Calculated properties

When TaWMo2C4 (11-20) in P3m1 (7.3 Å film) is calculated with GGA-PBEsol, the workfunction is 4.37 eV.
We ran HSE on Mn4FePtNi4 (110) in P4/m (4.7 Å film) and found that its theoretical bandgap is 0.00 eV.
We ran GGA-PBEsol on a Pt substitutional on Cu in Cu3Sn in P63/mmc (5.56% Pt) and found that its density of states within about 0.4 eV of the Fermi energy is 0.284 states/eV per atom.
When neutral antisite Fe on the In sublattice in FeIn2O4 in I41/amd (28-atom cell) is calculated with AM05, the density of states within about 0.4 eV of the Fermi energy is 0.553 states/eV per atom, the electron spin polarization in an energy window around EF is -96.77 %, the net magnetic moment of the simulation cell (spin only) is 21.18 μB and the highest spin moment of any atom is 3.736 μB.
We ran LDA on Mo substituting for W in W2C in Pbcn (1 in 16) and found that its density of states within about 0.4 eV of the Fermi energy is 0.490 states/eV per atom.
When a C substitutional on O (site 1 of 2) in trirutile Ta2VO6 (1 in 24) is calculated with HSE (remark: not the ground state; doubtful: the run may have ended in a false, metastable or unconverged electronic or spin state), the theoretical largest spacing between adjacent energy levels near the Fermi level is 0.528 eV, the theoretical energy separation between the highest filled and lowest empty states is 0.000 eV and the highest spin moment of any atom is 2.275 μB.
When a neutral Ti vacancy defect (site 2 of 2) in Ti3Rh2NiGaAl2 in Amm2 (27-atom cell, from the pure elements) is calculated with r²SCAN, the defect formation energy is 3.21 eV.
When a N substitutional on O (next to 2 Hf and 1 Sn) in HfSnO4 in Pmn21 (6.25% N) is calculated with r²SCAN, the a-axis lattice constant is 3.217 Å, the b is 9.609 Å, the c-axis lattice parameter is 4.806 Å, the doped-site bond distance d_avg, averaged over the 3 nearest neighbours is 2.134 Å and the atomic volume change ΔΩ/Ω0 is 0.829 %.